DFT results

## monolayer MoTe2 on HfN(100)
r2SCAN+rVV10 with HSE06 band edges results
remark: this method failed a lab check: a barrier's change between two contacts, against spectra
n-type Schottky barrier height: 0.515 eV
p-type Schottky barrier height: 0.861 eV

## R-3m Sb(0001) on Fm-3m YH2(111)
r2SCAN+rVV10 results
ideal work of separation: 0.780 J/m^2
shortest interatomic distance across the interface: 3.06 angstrom
contact potential difference Φ(Sb) − Φ(YH2): 1.19 eV

## tetragonal molybdenum disilicide (110) grown on rhombohedral sodium yttrium sulfide (0001)
r2SCAN+rVV10 results
remark: this method failed a lab check: work of separation
ideal work of separation: 0.384 J/m^2

## cubic nickel disilicide (111) deposited on cubic boron phosphide (111)A, lattice match 3
r2SCAN+rVV10 with HSE06 band edges results
remark: this method failed a lab check: a barrier's change between two metals on one substrate
n-type Schottky barrier height: 1.62 eV
p-type Schottky barrier height: 0.330 eV